According to r2SCAN, PrNi9In2 in P4/mbm has an enthalpy of formation of -0.2 eV atom⁻¹.
According to r2SCAN+rVV10, triclinic KZrCl14 in P1 has a Cl–Cl nearest-neighbor distance of 2.02 Å, a shortest Zr–Cl bond length of 2.34 Å and a shortest K–Cl bond length of 3.11 Å.